First-principles data

Compound & Symmetry & Theory & Hole effective mass (harmonic mean over directions) [m₀] \\
\hline
Ga3Al2P5 & Cm & TPSS & 0.278 \\